CsMn2P2 [I4/mmm], Te substituting for P, 1 in 10 / PBE / unit-cell edge length a 3.833 Å / c-axis lattice parameter 15.03 Å / doped-site bond distance d<sub>avg</sub>, averaged over the 4 nearest neighbours 2.553 Å / per-atom volume change ΔV/V<sub>0</sub> 2.453 %
monoclinic Al<sub>4</sub>CaSrSi<sub>4</sub> [No. 10], In replacing Al (site 2 of 2), 12.5% In-doped / PBE / unit-cell edge length a 7.295 Å / b 4.217 Å / c-axis lattice parameter 7.316 Å / doped-site bond distance d<sub>avg</sub>, averaged over the 4 nearest neighbours 2.675 Å / per-atom volume change ΔV/V<sub>0</sub> 1.869 %